First-principles data

Formula, Symmetry, Method, "∠(a, c) of the conventional cell [°]", Average distance between Ni and its 6 nearest neighbours [Å]
Ni6Co2Ti3Sc, "Cm, No. 8", r2SCAN, 108.9, 2.361